Calculated properties

* third saddle point along the aqueous H2O2-mediated Sc-O bond breaking of ScCl2(H2O)-OSc(OH)2(H2O) (cluster model for Sc2O3), with H2O2 keeping its O-O bond, 3 further explicit waters, etchant at 1 mol/L, a path on which the metal first binds the new group; at this point: Sc-O forms, Sc-O breaks and H transfer: B3LYP-D4/C-PCM Sc-O distance (bond to the leaving group) 2.854 Å, magnitude of the imaginary frequency 98 cm-1, Sc-O distance (forming bond) 2.218 Å, angle between the forming bond and the bond to the leaving group 56 degrees
* gas-phase protolysis Sc(Me-amd)3 + H2O2 → Sc(Me-amd)2(OOH) + HMe-amd, HMe-amd: N,N'-dimethylacetamidine, Me-amd: N,N'-dimethylacetamidinate: ωB97X-D3(BJ) Sc-O distance (new bond in the first product) 2.00 Å, Sc-O Mayer bond order (new bond in the first product) 1.14, Hirshfeld charge on the Sc in the first product 0.53 e, H-N distance (new bond in the second product) 1.00 Å, H-N Mayer bond order (new bond in the second product) 0.97